Within r2SCAN+rVV10, zircon-type VBiO4 is found to have a density of 6.31 g/cm³, an energy above competing phases of 18 meV/atom and a cohesive energy of 5.28 eV/atom. Experimentally, VBiO4 (I41/amd) has a density of 6.25 g/cm³ (dreyerite, X-ray).

ordered WSe1.5S0.5 [P63/mmc, #194] was studied in r2SCAN+rVV10, where its density equals 8.79 g/cm³, its energy above competing phases equals 1 meV/atom and its cohesive energy equals 5.35 eV/atom.